DFT results

PET-OMat-S (machine-learned potential) gives a neutral Si-on-C antisite defect (SiC) (site 3 of 6) in TiSi5C6 (space group P3m1) (48-atom supercell, elemental reference states) a formation energy of 1.04 eV.
DFT (PBE) predicts that a neutral Ge interstitial in Si2CGe (space group R3m) (28-atom cell, from the pure elements) (remark: doubtful: it includes the strain energy of another functional's geometry) has a formation energy of 0.86 eV.
SevenNet-0 (machine-learned potential) predicts that a neutral interstitial O atom (O_i) in La2I3Br3 (space group P3) (24-atom supercell, elemental reference states) has a formation energy of -1.46 eV.
DFT (PBEsol) predicts that a neutral O-site vacancy (VO) (site 4 of 4) in SrTaNO2 (space group C2/m) (40-atom supercell, elemental reference states) has a formation energy of 5.82 eV.